- reaction Si2H6* + Cl* → SiH3SiH2* + HCl* on Ru/Si-terminated CsCl-type RuSi(110) precovered with 7.2 Cl per nm², supercell area of 0.97 nm²: optB88-vdW//rev-vdW-DF2 (remark: the same calculation in rev-vdW-DF2 missed its lab check on clean surfaces' barriers; an adsorbed state may be short-lived; the surface itself rearranges; an adsorbate has partly split; the barrier may be far too high, as the path may not begin at the reactant's lowest pose; the layer rearranges into a higher form than its reference, and a lower one may exist) reverse activation energy relative to the separately adsorbed products 0.86 eV
- antipolar Pbca phase of ZrO2 with Ag substituted on 6.25% of the cation sites and 4.69% of the O sites vacant for charge compensation, fully relaxed, single Zr30Ag2O61 SQS: r2SCAN (remark: not checked against measurements) calculated band gap E_g (counting any defect levels) 2.95 eV
- bilayer of GaSe-type Ga2SSe (Se-Ga-Ga-S from the bottom) on GaS sliding from AbbA BaaB to AbbA CbbC stacking, stacking sequence read from the bottom up, capital letters denote anions, lattice-matched by strain: r2SCAN+rVV10 (remark: not checked against measurements) interlayer binding energy (in AbbA BaaB stacking) 15.26 meV/Å², activation energy for interlayer sliding from AbbA BaaB stacking 14.16 meV per unit cell, sliding barrier per area (out of AbbA BaaB stacking) 1.249 meV/Å², sliding energy barrier out of the AbbA CbbC stacking 10.20 meV per unit cell
- formation of [Ce(C2O4)3(H2O)2]³⁻ and 2 H2O from [Ce(C2O4)2(H2O)4]⁻ and C2O4²⁻ in water, ligand, in any protonation state: oxalate: ωB97M-V/SMD//B3LYP-D4 with no outer waters (remark: this method missed its lab check; the method's mean absolute error on like measurements is 9.3 log units) binding constant expressed as log10 K at 25 °C 8.3, standard Gibbs free energy change for the reaction at 25 °C -47.5 kJ mol⁻¹
- lone In adatom on stepped Pd(111) at the B step (triangular microfacet): transition-state theory on RPBE with PBEsol's prefactor (remark: the same calculation in r2SCAN+rVV10 missed its lab check on barriers; the slab's magnetism may be an artefact) terrace site-to-site jump frequency per path at 25 °C 6.2e+10 s⁻¹
- the aqueous conversion of [Rh(C3H2O4)(H2O)4]⁺ (octahedral, singlet, ligand bound by 2 carboxyl O) to [Rh(C3H3O4)(OH)(H2O)4]⁺ (octahedral, singlet, ligand bound by 1 carboxyl O, protonated at carboxyl O), balanced by liquid water; ligand, in any protonation state: malonate: LC-ωPBE-D3(BJ)/SMD//B3LYP-D4 with no outer waters (remark: not checked against measurements) ΔG° at 25 °C 29.5 kJ mol⁻¹
- 4H-SiC (P63mc), S on C's site next to a vacancy of Si, 4H polytype, charge 0, spin 1, on the hexagonal site of C and the hexagonal site of Si, about Cs symmetry, nucleus: Si with 4 C at 1.82 to 1.92 Å, 3.69 Å from the atom with the most spin, mean of 2 alike: HSE06 spin-up minus spin-down electron count in the atom's Voronoi cell 0.007 electrons, s-orbital spin population in the atom's PAW sphere -0.003 electrons, site-projected net spin of p character (PAW sphere) -0.004 electrons, d-projected spin magnetization within the atom's PAW sphere 0.009 electrons
- one N atom on freestanding graphene with a di-vacancy, at its landing spot on the sheet: r2SCAN+rVV10 (remark: bonds of the sheet break open) distance to the membrane center plane 0.00 Å, Bader charge on N -1.34 e, magnetic moment on N within the projector augmented-wave sphere 0.06 Bohr magnetons, minimum N(guest)–C(sheet) distance 1.32 Å, displacement of the most displaced sheet atom 0.26 Å